## Ru(CH3)Cp(CO)2 adsorbed on Ru(0001) precovered with 1.9 (Cp) per nm², 1.59 nm² cell
optB88-vdW//rev-vdW-DF2 results
remark: the same calculation in rev-vdW-DF2 missed its lab check on clean surfaces
adsorption energy (negative if bound): -2.74 eV

## Mo(CH2CHCH2)Cp(CO)2 adsorbed on Mo(110) precovered with 11.4 O per nm², lateral cell area: 1.75 nm²
r²SCAN+rVV10//rev-vdW-DF2 results
remark: the same calculation in rev-vdW-DF2 missed its lab check on clean surfaces; the layer rearranges into a higher form than its reference, and a lower one may exist; the layer has a lower arrangement that the search missed
adsorption energy (negative if bound): -2.12 eV

## Al(acac)(CH3)2 adsorbed on Rh(100), acac: acetylacetonate
RPBE//rev-vdW-DF2 results
remark: the same calculation in rev-vdW-DF2 missed its lab check
adsorption energy (negative if bound): 0.12 eV
formation energy (against Al(s), CH4(g), H2O(g) and H2(g)): 5.91 eV

## CH₂CCHCCH* on Ir(100)
r²SCAN+rVV10//rev-vdW-DF2 results
remark: the same calculation in rev-vdW-DF2 missed its lab check
adsorption energy (negative if bound): -6.42 eV
formation energy (against CH4(g) and H2(g)): 3.92 eV